Computed values

compound	symmetry	case	method	remark	result
bare Ir(111)	-	ordered monolayer of the sulfonic acid C4H10O3S (R-SO3H → RSO3* + ½ H2, R = butyl), 3.93 molecules per nm², 1 per cell	rev-vdW-DF2	this kind of calculation missed its lab check	monolayer height, measured from the uncoated surface's highest atom to the molecules' highest atom with H omitted 6.8 Å
gaseous Ta(NH2)2Cl3	-	-	ωB97X-D3(BJ)	-	μ 2.71 D
clean anatase TiO₂(101)	-	C atom (bonded to H, N and C; one of 2 alike) of intact adsorbed pyrrole, θ = 0.86 nm⁻²	HSE06 ΔSCF on r²SCAN+rVV10 geometries	-	C 1s binding energy (referenced to the vacuum level of the adsorbate-free surface, calibrated to one measured line) 290.46 eV
splitting of surface-bound SiH₃CH₃ into adsorbed SiH₂CH₃ and one hydrogen adatom on the silicon-terminated (101̄2) face of TaSi₂ precovered with 17.7 tantalum atoms per square nanometer	-	1.53 nm² of surface per periodic cell	harmonic transition-state theory on r²SCAN+rVV10//rev-vdW-DF2	the same calculation in rev-vdW-DF2 missed its lab check on clean surfaces' barriers; the layer has a lower arrangement that the search missed; further bonds break past the saddle	log₁₀ of the surface reaction probability per collision from the gas phase at 300 °C 0.0
corundum (aluminum(III) oxide)	-	Mg substitutional on Al adjacent to a Zn substitutional on Al (MgAl–ZnAl), charge 0, spin 1, about C1 symmetry, nucleus: O with 3 Al at 1.87 to 2.00 Å and 1 Zn at 2.05 Å, 2.63 Å from the atom with the most spin	r²SCAN on HSE06 geometries	-	integrated spin magnetization in the atom's Voronoi volume 0.168 electrons
HfO₂ (hafnium(IV) oxide)	Pca2₁, no. 29	O interstitial (Oᵢ), q = 0, 3-coordinate O site, point group C1	PBEsol at r²SCAN's lattice	-	bond length r(O–O) in the defect center 1.452 Å
hexagonal lanthanum sesquioxide	-	Zr substitutional on La adjacent to an interstitial H atom (Zr_La–Hᵢ), charge 0, C1 but nearly Cs symmetry, atom: the defect's H, with 6 La and 6 O as neighbours	r²SCAN	the structure may be metastable in r2SCAN	largest wavenumber from the one-atom partial Hessian (rest of the lattice frozen) 1058 cm⁻¹; Einstein-oscillator wavenumber ν̃_E for one atom vibrating along its second-stiffest axis in an otherwise rigid lattice 907 cm⁻¹; Einstein-oscillator wavenumber ν̃_E for one atom vibrating along its axis of smallest force constant in an otherwise rigid lattice 785 cm⁻¹
h-BN	P63/mmc	O on N's site next to Si on B's site, at the measured lattice, charge +1, spin 1/2, about Cs symmetry, nucleus: Si with 2 N at 1.68 Å and 1 O at 1.75 Å, part of the defect and with the most spin	r²SCAN on HSE06 geometries	the isotropic part lacks core polarization	A_iso(²⁹Si) -1114 MHz; silicon-29 dipolar hyperfine coupling constant (A∥ − A_iso)/2 -62.0 MHz
wurtzite gallium mononitride	P6₃mc, no. 186	N on the Ga site (NGa), charge -2, spin 1, about C1 symmetry, nucleus: N with 1 N at 1.27 Å and 1 Ga at 1.91 Å, part of the defect and with the most spin	HSE06	the state is in doubt; the ground state is unsure	smallest-magnitude principal value of the ¹⁴N hyperfine tensor 5.09 MHz; ¹⁴N principal hyperfine coupling constant (middle by magnitude) 40.0 MHz; largest-magnitude principal value of the ¹⁴N hyperfine tensor 59.8 MHz; core-polarization correction to the ¹⁴N Fermi-contact hyperfine coupling -28.4 MHz
single Ti adatom at a square-microfacet (A-type) step on the Mg(0001) surface	-	-	r²SCAN+rVV10	this method missed its lab check on metal adatoms; one such structure, met by chance	ΔE_ads relative to the free atom, after incorporation into or rearrangement of the surface -3.301 eV
bare Mo(110)	-	band of the symmetric Mo-Si stretch of SiH bonded to four Mo (one mode per cell) at the reacting site after the step SiH2* → SiH* + H* (earlier: SiH4 dissociates at its bond to H, then the fragment gives H to the face), 1.1 nm² cell	rev-vdW-DF2	the product may have lower forms	average length of the stretching bonds 2.583 Å
polar orthorhombic (Pca21) HfO2 with Y on 6.25% of the cation sites and H on 3.12% of the anion sites	-	stress-free, one quasi-random Hf30Y2O62H2 cell, uniform polarization reversal with oxygen crossing the cation planes, through Pbcm	r²SCAN+rVV10	-	mean anion displacement relative to the cations 0.709 Å; anion effective charge Z_eff averaged over its displacement -1.96 e
an extra Ir atom in amorphous HfAl2O5	-	charge -1, Fermi level at mid-gap, mean over cells' lowest sites	DD-PBE0 on r²SCAN geometries	not checked against measurements; a learned potential made the glass; the glass settled further in some cells	solution energy relative to a free Ir atom -1.90 eV
non-crystalline Ga-Zn oxide of metal composition Ga:Zn = 1:1	-	hydroxyl's O at interstitial H (charge -1; with two electrons trapped on metals)	r²SCAN	such values missed their lab check; a learned potential made the glass; some sites may ionize in a larger cell; most sites include a lasting rearrangement of the glass	size of the quadrupole coupling C_Q of ¹⁷O, mean over the 6 sites where it's bonded to 2 Zn 6.02 MHz; size of the quadrupole coupling C_Q of ¹⁷O, mean over the 6 sites where it's bonded to 3 Zn 4.16 MHz
the reaction Ru(cymene)* → Ru* + cymene* on Ru(10-15)	-	cymene: p-cymene	harmonic transition-state theory on RPBE//rev-vdW-DF2	an adsorbate's ring lies on the surface, and has nearly left its metal; DFT didn't follow the whole path; an earlier saddle may be higher	lg(k_fwd/s⁻¹) at 200 °C 0.3; lg(k_fwd/s⁻¹) at 300 °C 2.7; lg(k_fwd/s⁻¹) at 400 °C 4.3
Zn at the coincidence interface of Mo(110) with Ru(0001)	-	one solute atom per 1.05 nm², matched at 15:16 surface cells, rotated by 24.7°, Ru strained by 3% and 0.9%	r²SCAN	not checked against measurements; an idealized interface, with no sites tried inside the Ru	ΔE_seg^s, bulk Mo substitutional site → Mo fracture surface (negative if segregation is favored) -1.03 eV